crystal; space group; method; result; measured
RhPt₆Ge; I-42m, #121; r2SCAN; "ρ 18.56 g/cm3; cohesive energy (E_coh) 5.55 eV atom⁻¹; electronic DOS g(EF) 1.069 per eV per atom"; -
KSc₄O₆; P2₁/m, #11; r2SCAN; "ρ 3.36 g/cm3; energy relative to competing phases 141 meV per atom; cohesive energy (E_coh) 6.46 eV atom⁻¹; electronic DOS g(EF) 0.40 per eV per atom"; -
Na₈Ta₉N₁₈; P-31m, #162; r2SCAN; "ρ 7.98 g/cm3; energy relative to competing phases 57 meV per atom; cohesive energy (E_coh) 5.82 eV atom⁻¹; electronic DOS g(EF) 0.29 per eV per atom"; -
CaHf₃N₄; Pmmm, #47; r2SCAN+rVV10; "ρ 10.95 g/cm3; cohesive energy (E_coh) 7.13 eV atom⁻¹; electronic DOS g(EF) 0.185 per eV per atom"; -
LiV₃O₄; Cmmm, #65; r2SCAN; "ρ 5.06 g/cm3; energy relative to competing phases 11 meV per atom; cohesive energy (E_coh) 5.79 eV atom⁻¹; electronic DOS g(EF) 0.34 per eV per atom"; -
YAl₂Ge₂; P-3m1, #164; r2SCAN; "ρ 4.63 g/cm3; energy relative to competing phases -22 meV per atom; cohesive energy (E_coh) 4.30 eV atom⁻¹; electronic DOS g(EF) 0.29 per eV per atom"; -
MnO₂; Pnma, #62; r2SCAN+U; "ρ 4.63 g/cm3; energy relative to competing phases 30 meV per atom"; MnO2 (rutile, P42/mnm): density 5.026 g/cm³
AlWO₃(OH)₃; P6₃, #173; r2SCAN+rVV10; "ρ 4.64 g/cm3; energy relative to competing phases 48 meV per atom; cohesive energy (E_coh) 5.32 eV atom⁻¹"; AlWO3(OH)3 (anthoinite): density 4.8 g/cm³ (measured specific gravity)
Al₇Zr₁₈N₁₂; Pmma, #51; PBEsol; "ρ 6.26 g/cm3; energy relative to competing phases 14 meV per atom; electronic DOS g(EF) 0.22 per eV per atom"; -
AsO2; Pna21; r2SCAN+rVV10; "ρ 5.67 g/cm3; energy relative to competing phases 69 meV per atom; cohesive energy (E_coh) 4.13 eV atom⁻¹"; -
Cu₃Mg₅CoO₉; P-1, #2; HSE06; "ρ 4.96 g/cm3; energy relative to competing phases 38 meV per atom"; -
MgGaAlO4; P4122; r2SCAN; "ρ 4.55 g/cm3; energy relative to competing phases -16 meV per atom; cohesive energy (E_coh) 5.63 eV atom⁻¹"; -